First-principles data

| Compound | Symmetry | Method | Electronic heat capacity coefficient γ_el (r2SCAN functional) [mJ/(mol K²)] |
|---|---|---|---|
| praseodymium gallium aluminum germanide (Pr2GaAl2Ge) | Pmm2 | r2SCAN with the coupling to phonons | 6.91 |
| C10Mo4Sc4TaTi | R3m | r2SCAN with the coupling to phonons | 58.02 |
| niobium lead telluride (Nb6PbTe) | P4/nmm | r2SCAN with the coupling to phonons | 23.42 |
| MgZn2-type Re2Tm | - | r2SCAN with the coupling to phonons | 8.02 |